According to r2SCAN+rVV10, trigonal ordered Zr0.5Ti0.5Te (#164) has an enthalpy of formation of -0.87 eV/atom.
At the r2SCAN level, orthorhombic Na2CuP (#63) shows an enthalpy of formation of -0.47 eV/atom.